First-principles data

With B2GP-PLYP-D3(BJ)//ωB97X-D3(BJ), we obtain for the gas-phase dissociative ionization e⁻ + InH2(OEt) → InH2 + OEt⁺ (rearranged) + 2 e⁻ (remark: not checked against measurements) a thermodynamic threshold (T = 0 K) of 9.67 eV.
Calculations on the electron-impact fragmentation of CFClBr$_{2}$ gas into the cation CFClBr⁺ and the atomic anion Br⁻ with B2GP-PLYP-D3(BJ)//ωB97X-D3(BJ) (remark: not checked against measurements) yield a thermodynamic threshold (T = 0 K) of 7.28 eV.
Calculations on the gas-phase dissociative electron attachment e⁻ + SiEt2Cl → SiEt2 + Cl⁻ with r²SCAN-D4//ωB97X-D3(BJ) (remark: not checked against measurements) yield a thermodynamic threshold (T = 0 K) of 0.55 eV.
With r²SCAN-D4//ωB97X-D3(BJ), we obtain for gas-phase dissociative attachment (e + SiF(NH$_{2}$)$_{3}$ → NH$_{2}$ + SiF(NH$_{2}$)$_{2}$⁻) (remark: not checked against measurements) a thermodynamic threshold (T = 0 K) of 3.68 eV.
With B2GP-PLYP-D3(BJ)//ωB97X-D3(BJ), we obtain for the gas-phase dissociative electron attachment e⁻ + SiCl2(NCMe) → SiCl(NCMe)⁻ + Cl (NCMe: acetonitrile) (remark: not checked against measurements) a thermodynamic threshold (T = 0 K) of 2.63 eV.
Calculations on the gas-phase dissociative electron attachment e⁻ + RhHCl → RhCl⁻ + H with ωB97M-V//ωB97X-D3(BJ) (remark: not checked against measurements; spin-contaminated) yield a thermodynamic threshold (T = 0 K) of 0.95 eV.
Calculations on the gas-phase dissociative ionization e⁻ + c-C4H2F6 → C4HF6 (SMILES FC1(F)[CH]C(F)(F)C1(F)F) + H⁺ + 2 e⁻ (parent molecule: 1,1,2,2,3,3-hexafluorocyclobutane) with r²SCAN-D4//ωB97X-D3(BJ) yield a thermodynamic threshold (T = 0 K) of 17.79 eV.
With PBE0-D3(BJ)//ωB97X-D3(BJ), we obtain for the ionizing collision of an electron with a free ScCl$_{3}$(C$_{2}$H$_{4}$) molecule producing ScCl$_{2}$(C$_{2}$H$_{4}$) + Cl⁺ + 2e (remark: not checked against measurements) a thermodynamic threshold (T = 0 K) of 17.34 eV.